the elimination of CF3COF from F3Si-OCF2CF3 was studied in CCSD(T) at the basis limit, where its activation barrier equals 1.450 eV and its reaction energy ΔE equals -0.185 eV.

CH3F exchanging with F2Si in an F-capped Si2O2 ring was studied in OrbMol (a learned potential, on PBE0 structures), where its activation barrier equals 2.001 eV and its reaction energy ΔE equals -1.831 eV.

the elimination of CO2 from F2(HO)Si-OCOF was studied in MP2 (PySCF), where its activation barrier equals 0.756 eV and its reaction energy ΔE equals -1.147 eV.

Within CCSD(T) at the basis limit, the elimination of COF2 from H3Si-OCF3 is found to have an activation barrier of 1.461 eV and a reaction energy ΔE of -0.098 eV.

Within CCSD(T) at the basis limit, the elimination of CH2O from F3Si-OCH2F is found to have an activation barrier of 1.365 eV and a reaction energy ΔE of -0.007 eV.

the reaction between HF, H2O and F3Si–OH was studied in ωB97M-V (Psi4, def2-TZVPD), where its activation barrier equals -0.163 eV and its reaction energy ΔE equals -0.298 eV.

Within OrbMol (a learned potential, on PBE0 structures), the reaction of H2(H3C)Si-OSiF3 with two HF molecules is found to have an activation barrier of 0.605 eV and a reaction energy ΔE of -0.187 eV.

the elimination of CF2 from F(HO)(H3C)Si-CF3 was studied in OrbMol (a learned potential, on PBE0 structures), where its activation barrier equals 1.264 eV and its reaction energy ΔE equals 0.508 eV.

the reaction of two HF with HF2Si-OSiF3 was studied in B3LYP-D4 (Psi4, basis: jun-cc-pV(Q+d)Z), where its activation barrier equals 0.367 eV and its reaction energy ΔE equals -0.137 eV.